Simulation summary

compound & space group & case & theory & remark & result \\
\hline
CoPd$_2$ & #63 & spins up-down-up-down & DFT (PBEsol) & - & average nearest-neighbor distance 2.607 angstrom \\
Ni2BrCl3 & P-1 & P-1 order with 43% unlike pairs & DFT (LDA) & doubtful: it includes the strain energy of another functional's geometry & E$_{form}$ -0.60 eV per atom \\
CNVW & #156 & -0.8% uniaxial strain along [1-100] & DFT (PBEsol) & - & V/N 9.5 Å3/atom \\
CuPd$_8$ & #139 & - & hybrid DFT (HSE06) & - & average DOS within approximately ±0.2 eV of the Fermi level 0.877 states/eV per atom \\
Cu$_2$Fe$_2$Pt$_3$ & #12 & - & optPBE-vdW & doubtful: it includes the strain energy of another functional's geometry & E$_{form}$ -0.09 eV per atom \\
BrCuI & #36 & at 4 GPa & rev-vdW-DF2 & - & lattice parameter a 3.684 angstrom; b-axis length 6.386 angstrom; c 11.90 angstrom; volumetric mass density 6.411 g/cc; average nearest-neighbor distance 2.600 angstrom; mean bond length between the Cu site and its 6 nearest neighbours 2.627 angstrom \\
FeTi$_5$Zn$_4$ & #123 & - & DFT (r2SCAN) & doubtful & V/N 15.0 Å3/atom \\
Ag$_2$Se$_2$SiTe$_2$Zn & #5 & - & DFT (PBEsol) & - & calculated minimum direct energy gap 0.253 eV \\
NbSSe & #156 & on the lattice of MoSSe & MGGAC & - & calculated band-gap energy 0.00 eV \\
RbTlAu2I4 & I222 & - & DFT (LDA) & doubtful & electron band mass 0.64 m_0 \\
Mn3Pt & P-4m2 & -0.8% uniaxial strain along [100] & DFT (r2SCAN) & - & net magnetization 0.00 μ_B/atom \\
Mg$_2$Se$_3$TeZn$_2$ & #5 & - & DFT (PBEsol) & - & E$_{form}$ -0.84 eV per atom \\
VTe2 & P63mc & +2.25% biaxial strain in the (0001) plane, other dimensions held & hybrid DFT (HSE06) & doubtful & net magnetization 0.46 μ_B/atom \\
CoGe$_3$Pd$_3$Ti$_2$ & #38 & - & optB88-vdW & - & average DOS within approximately ±0.2 eV of the Fermi level 0.856 states/eV per atom; near-E$_F$ spin polarization 10.20 %; maximum local spin moment 0.935 μB \\
CdHfO$_7$Si$_2$ & #5 & - & QSGW & - & strong-absorption onset (α = 10 μm⁻¹) 8.485 eV; reflectivity R(λ = 589 nm) 6.234 %; index of refraction at 589 nm 1.665; optical constant k at λ = 589 nm 0.000; index of refraction at 193 nm 1.818; optical constant k at λ = 193 nm 0.000 \\
Co$_3$Fe$_3$Pd$_2$ & #99 & - & DFT (PBEsol) & - & net magnetization 1.74 μ_B/atom \\
C$_4$H$_4$GaI$_3$N$_2$ & #2 & -0.8% biaxial strain in the (001) plane & r2SCAN+D3(BJ) & - & longest center-to-vertex distance in the H coordination polyhedron 1.083 angstrom; perpendicular strain ε$_⊥$ along the (001) normal 0.745 % \\
Rb2Ag3CrO4 & Ibam & - & PBE+U & - & E$_{form}$ -1.02 eV per atom \\
AsLa$_4$S$_3$ & #166 & - & DFT (PBEsol) & - & V/N 25.4 Å3/atom \\
Na8SF6 & R-3 & - & HSE12s & - & calculated band-gap energy 4.29 eV \\
CrRh$_6$Sn & #123 & - & rVV10 & - & calculated band-gap energy 0.00 eV \\
Mg$_2$Nb$_2$O$_7$ & #12 & - & MACE-MPA-0 (machine-learned potential) & - & lowest optical phonon frequency at Γ (imaginary shown as negative) 44.43 cm-1 \\
CrN$_5$Ti$_3$V & #160 & -1% biaxial strain in the (0001) plane & DFT (r2SCAN) & - & calculated band-gap energy 0.00 eV \\
Co$_5$Cu$_3$ & #166 & - & DFT (PBEsol) & - & lattice parameter a 4.944 angstrom; c 12.17 angstrom; volumetric mass density 9.382 g/cc; average nearest-neighbor distance 2.472 angstrom; min. Co–1NN distance 2.472 angstrom; longest center-to-vertex distance in the Co coordination polyhedron 2.481 angstrom \\
BC$_2$Sc$_2$Ta$_2$ & #1 & - & HSE03 & - & average DOS within approximately ±0.4 eV of the Fermi level 0.298 states/eV per atom \\
Cu$_2$O$_2$Sr & #141 & - & DFT (PBEsol) & - & E$_{form}$ -1.41 eV per atom \\
BaIrK$_2$O$_5$ & #71 & - & r2SCAN-L & - & V/N 15.9 Å3/atom \\
Pt$_2$Se$_3$TaTe$_3$ & #156 & - & r2SCAN+D3(BJ) & - & E$_{form}$ -0.46 eV per atom \\
Hg$_2$Mg$_2$S$_3$Te & #8 & - & PBEsol+D3 & doubtful: it includes the strain energy of another functional's geometry & E$_{form}$ -0.70 eV per atom \\
TaW6Al & R-3m & - & hybrid DFT (HSE06) & - & V/N 15.9 Å3/atom \\
LaHAt2 & R3m & - & HSE06+D3 & - & calculated minimum direct energy gap 3.692 eV; G$_{Hill}$ 10.85 GPa; Young's modulus (Voigt–Reuss–Hill average) 26.98 GPa; elastic stiffness constant C$_{11}$ 65.17 GPa; elastic stiffness constant C$_{12}$ 15.62 GPa; elastic stiffness constant C$_{13}$ 2.95 GPa \\
CaFeP$_2$Rh & #5 & - & DFT (r2SCAN) & - & V/N 15.0 Å3/atom \\